Simulation summary

[ωB97M-V//ωB97X-D3(BJ)] gas-phase dissociative ionization e⁻ + SeH(SiMe3) → SeH⁺ + SiMe3 + 2 e⁻ (remark: not checked against measurements): thermodynamic threshold (T = 0 K) = 13.33 eV
[r²SCAN-D4//ωB97X-D3(BJ)] gas-phase ion-pair formation e⁻ + RuCp(CO) → RuCp⁻ + CO⁺ + e⁻ (remark: not checked against measurements; a ground state's spin is unsure): thermodynamic threshold (T = 0 K) = 15.94 eV
[PBE0-D3(BJ)//ωB97X-D3(BJ)] gas-phase dissociative electron attachment e⁻ + AlH(NHtBu) → Al(NHtBu) + H⁻ (remark: not checked against measurements): thermodynamic threshold (T = 0 K) = 1.23 eV
[B2GP-PLYP-D3(BJ)//ωB97X-D3(BJ)] gas-phase dissociative electron attachment e⁻ + SiMe3Et → SiMe3⁻ + C2H5 (remark: not checked against measurements): thermodynamic threshold (T = 0 K) = 2.91 eV